Simulation summary

1. the aqueous half-reaction [Cu(C2H7NO)(H2O)4]²⁺ + e⁻ ⇌ [Cu(C2H7NO)(H2O)2]⁺ + 2 H2O, ligand, in any protonation state: ethanolamine: r2SCAN-D4/SMD//B3LYP-D4 with no outer waters and a literature proton hydration energy (remark: the same calculation in ωB97M-V/SMD missed its lab check; the method's mean absolute error on like measurements is 0.26 V) E°_red (vs. SHE) 0.15 V
2. bond scission of adsorbed CH₃CH that gives CH₂CH* and H* on ruthenium (101̄1): harmonic transition-state theory on optB88-vdW//rev-vdW-DF2 (remark: the same calculation in rev-vdW-DF2 missed its lab check on barriers) 200 °C forward rate constant, log10(k/s⁻¹) 8.9, 300 °C forward rate constant, log10(k/s⁻¹) 9.6, 400 °C forward rate constant, log10(k/s⁻¹) 10.0, log10 of the reverse rate coefficient in s⁻¹ per surface site at 300 °C, for unit coverages of the reacting species 7.4
3. nitrogen-on-oxygen substitutional defect in InGaZnO₄ (amorphous, low density, 5.24 g/cm³), at an O site with original Zn–O bonds of 1.99 and 2.00 Å and In–O bonds of 2.05 and 2.16 Å, EF at the CBM, referenced to ½N₂ and ½O₂: DD-PBE0 (remark: a learned potential made the glass; not checked against measurements, and a related check on crystals missed; a single hole may be bound too weakly; one site in one model) E_f (q = 0) 4.94 eV
4. dissociative ionization of gaseous NbFCl into NbF + Cl⁺ + 2 e⁻ by electron impact: ωB97M-V//ωB97X-D3(BJ) (remark: not checked against measurements) minimum energy thermochemically required for the reaction at 0 K 18.08 eV